Computed values

[MGGAC] Al2Ca4N, film with its surfaces parallel to the (110) planes, ≈8-Å-thick layer, indices in the ordered crystal's lattice basis: work function = 2.77 eV